Computed values

* Sc–Mo pair (neutral atoms, isolated), most stable electronic state found within the spin-unrestricted approach: scalar-relativistic Hartree-Fock (remark: unlike r2SCAN's) net number of unpaired spins (1.4 Å apart) 3, net number of unpaired spins (1.5 Å apart) 3, net number of unpaired spins (1.6 Å apart) 3
* Tc–W pair (neutral atoms, isolated), most stable electronic state found within the spin-unrestricted approach: scalar-relativistic r2SCAN (remark: spin-contaminated, so the true ground state's may differ) net number of unpaired spins (0.4 Å apart) 1, net number of unpaired spins (0.9 Å apart) 1, net number of unpaired spins (1 Å apart) 1, net number of unpaired spins (1.1 Å apart) 1, net number of unpaired spins (2 Å apart) 1
* B–Fe pair (neutral atoms, isolated), most stable electronic state found within the spin-unrestricted approach: scalar-relativistic PBE0 (remark: unlike r2SCAN's) net number of unpaired spins (1.3 Å apart) 3
* an isolated pair of neutral Tc and Pd atoms, lowest electronic state found, spin-unrestricted: scalar-relativistic r2SCAN net number of unpaired spins (0.3 Å apart) 1, net number of unpaired spins (0.35 Å apart) 3, net number of unpaired spins (0.4 Å apart) 1, net number of unpaired spins (0.45 Å apart) 3, net number of unpaired spins (0.5 Å apart) 5, net number of unpaired spins (0.7 Å apart) 3
* an isolated pair of neutral Br and Cs atoms, lowest electronic state found, spin-unrestricted: scalar-relativistic r2SCAN net number of unpaired spins (0.8 Å apart) 2, net number of unpaired spins (0.9 Å apart) 2, net number of unpaired spins (1 Å apart) 2, net number of unpaired spins (1.1 Å apart) 2, net number of unpaired spins (1.2 Å apart) 2, net number of unpaired spins (1.3 Å apart) 2
* Ar–Te pair (neutral atoms, isolated), most stable electronic state found within the spin-unrestricted approach: scalar-relativistic r2SCAN net number of unpaired spins (1.2 Å apart) 0.00, net number of unpaired spins (1.3 Å apart) 0.00, net number of unpaired spins (1.4 Å apart) 0.00, net number of unpaired spins (1.5 Å apart) 0.00, net number of unpaired spins (1.6 Å apart) 0.00, net number of unpaired spins (1.8 Å apart) 0.00
* Hf–Au pair (neutral atoms, isolated), most stable electronic state found within the spin-unrestricted approach: scalar-relativistic r2SCAN (remark: spin-contaminated, so the true ground state's may differ) net number of unpaired spins (1.6 Å apart) 1, net number of unpaired spins (2.2 Å apart) 1
* Se–Pb pair (neutral atoms, isolated), most stable electronic state found within the spin-unrestricted approach: scalar-relativistic r2SCAN (remark: spin-contaminated, so the true ground state's may differ) net number of unpaired spins (0.5 Å apart) 0.00
* K–Fe pair (neutral atoms, isolated), most stable electronic state found within the spin-unrestricted approach: scalar-relativistic ωB97M-V (remark: unlike r2SCAN's) net number of unpaired spins (1.6 Å apart) 3
* an isolated pair of neutral C and Mg atoms, lowest electronic state found, spin-unrestricted: scalar-relativistic r2SCAN (remark: spin-contaminated, so the true ground state's may differ) net number of unpaired spins (1.4 Å apart) 2, net number of unpaired spins (1.5 Å apart) 2, net number of unpaired spins (1.6 Å apart) 2, net number of unpaired spins (1.8 Å apart) 2, net number of unpaired spins (2 Å apart) 2
* an isolated pair of neutral Mo and Cs atoms, lowest electronic state found, spin-unrestricted: scalar-relativistic LDA (remark: unlike r2SCAN's) net number of unpaired spins (1.3 Å apart) 1, net number of unpaired spins (2.2 Å apart) 3
* K–Mo pair (neutral atoms, isolated), most stable electronic state found within the spin-unrestricted approach: scalar-relativistic LDA (remark: unlike r2SCAN's) net number of unpaired spins (1.8 Å apart) 3
* Rb–Pb pair (neutral atoms, isolated), most stable electronic state found within the spin-unrestricted approach: scalar-relativistic r2SCAN net number of unpaired spins (1.4 Å apart) 1, net number of unpaired spins (1.5 Å apart) 1, net number of unpaired spins (1.6 Å apart) 1, net number of unpaired spins (1.8 Å apart) 1, net number of unpaired spins (2 Å apart) 1, net number of unpaired spins (2.2 Å apart) 1
* Be–Mg pair (neutral atoms, isolated), most stable electronic state found within the spin-unrestricted approach: scalar-relativistic LDA (remark: unlike r2SCAN's) net number of unpaired spins (2 Å apart) 0.00
* Kr–Ir pair (neutral atoms, isolated), most stable electronic state found within the spin-unrestricted approach: scalar-relativistic r2SCAN net number of unpaired spins (2.4 Å apart) 3, net number of unpaired spins (2.6 Å apart) 3, net number of unpaired spins (2.8 Å apart) 3
* Mg–Sc pair (neutral atoms, isolated), most stable electronic state found within the spin-unrestricted approach: scalar-relativistic CCSD(T) (remark: unlike r2SCAN's) net number of unpaired spins (0.9 Å apart) 1, net number of unpaired spins (1.8 Å apart) 3, net number of unpaired spins (2 Å apart) 3
* Na–Al pair (neutral atoms, isolated), most stable electronic state found within the spin-unrestricted approach: scalar-relativistic r2SCAN net number of unpaired spins (0.8 Å apart) 2, net number of unpaired spins (0.9 Å apart) 2, net number of unpaired spins (1 Å apart) 2, net number of unpaired spins (1.1 Å apart) 2, net number of unpaired spins (1.2 Å apart) 2, net number of unpaired spins (1.3 Å apart) 2
* V–Nb pair (neutral atoms, isolated), most stable electronic state found within the spin-unrestricted approach: scalar-relativistic LDA (remark: unlike r2SCAN's) net number of unpaired spins (1.5 Å apart) 0.00, net number of unpaired spins (1.8 Å apart) 2
* Ti–Fe pair (neutral atoms, isolated), most stable electronic state found within the spin-unrestricted approach: scalar-relativistic Hartree-Fock (remark: unlike r2SCAN's) net number of unpaired spins (0.45 Å apart) 4
* an isolated pair of neutral Mn and Se atoms, lowest electronic state found, spin-unrestricted: scalar-relativistic ωB97M-V (remark: unlike r2SCAN's) net number of unpaired spins (1.1 Å apart) 3, net number of unpaired spins (1.3 Å apart) 3, net number of unpaired spins (1.4 Å apart) 3, net number of unpaired spins (1.5 Å apart) 3
* Sn–Pb pair (neutral atoms, isolated), most stable electronic state found within the spin-unrestricted approach: scalar-relativistic r2SCAN net number of unpaired spins (1 Å apart) 0.00, net number of unpaired spins (1.1 Å apart) 0.00, net number of unpaired spins (1.2 Å apart) 0.00, net number of unpaired spins (1.3 Å apart) 0.00, net number of unpaired spins (1.4 Å apart) 0.00, net number of unpaired spins (1.5 Å apart) 0.00
* O–Ne pair (neutral atoms, isolated), most stable electronic state found within the spin-unrestricted approach: scalar-relativistic Hartree-Fock (remark: unlike r2SCAN's) net number of unpaired spins (0.4 Å apart) 4, net number of unpaired spins (0.5 Å apart) 4, net number of unpaired spins (0.6 Å apart) 2
* Os–Bi pair (neutral atoms, isolated), most stable electronic state found within the spin-unrestricted approach: scalar-relativistic CCSD(T) (remark: unlike r2SCAN's) net number of unpaired spins (0.45 Å apart) 3
* Hg–Bi pair (neutral atoms, isolated), most stable electronic state found within the spin-unrestricted approach: scalar-relativistic r2SCAN net number of unpaired spins (1 Å apart) 1, net number of unpaired spins (1.1 Å apart) 1, net number of unpaired spins (1.2 Å apart) 1, net number of unpaired spins (1.3 Å apart) 1, net number of unpaired spins (1.4 Å apart) 1, net number of unpaired spins (1.5 Å apart) 1
* As–Os pair (neutral atoms, isolated), most stable electronic state found within the spin-unrestricted approach: scalar-relativistic Hartree-Fock (remark: unlike r2SCAN's) net number of unpaired spins (0.35 Å apart) 3, net number of unpaired spins (0.9 Å apart) 3, net number of unpaired spins (1 Å apart) 3, net number of unpaired spins (2 Å apart) 5
* Mg–Ca pair (neutral atoms, isolated), most stable electronic state found within the spin-unrestricted approach: scalar-relativistic MP2 (remark: less sure, as one determinant describes the pair poorly; unlike r2SCAN's) net number of unpaired spins (2.6 Å apart) 0.00, net number of unpaired spins (2.8 Å apart) 0.00
* K–Ca pair (neutral atoms, isolated), most stable electronic state found within the spin-unrestricted approach: scalar-relativistic CCSD(T) (remark: unlike r2SCAN's) net number of unpaired spins (0.25 Å apart) 1, net number of unpaired spins (0.7 Å apart) 1
* Ni–Cu pair (neutral atoms, isolated), most stable electronic state found within the spin-unrestricted approach: scalar-relativistic LDA (remark: unlike r2SCAN's) net number of unpaired spins (0.9 Å apart) 1
* isolated system of two neutral niobium atoms, most stable electronic state found within the spin-unrestricted approach: scalar-relativistic LDA (remark: unlike r2SCAN's) net number of unpaired spins (2 Å apart) 2
* Be–Lu pair (neutral atoms, isolated), most stable electronic state found within the spin-unrestricted approach: scalar-relativistic CCSD(T) (remark: unlike r2SCAN's) net number of unpaired spins (0.3 Å apart) 1, net number of unpaired spins (0.35 Å apart) 1, net number of unpaired spins (2.2 Å apart) 1
* an isolated pair of neutral N and Bi atoms, lowest electronic state found, spin-unrestricted: scalar-relativistic r2SCAN net number of unpaired spins (1.1 Å apart) 0.00, net number of unpaired spins (1.2 Å apart) 0.00, net number of unpaired spins (1.3 Å apart) 0.00, net number of unpaired spins (1.4 Å apart) 0.00, net number of unpaired spins (1.5 Å apart) 0.00, net number of unpaired spins (1.6 Å apart) 0.00
* Ge–Rb pair (neutral atoms, isolated), most stable electronic state found within the spin-unrestricted approach: scalar-relativistic r2SCAN net number of unpaired spins (0.3 Å apart) 1, net number of unpaired spins (0.35 Å apart) 1, net number of unpaired spins (0.4 Å apart) 1, net number of unpaired spins (0.45 Å apart) 1, net number of unpaired spins (0.5 Å apart) 3, net number of unpaired spins (0.6 Å apart) 3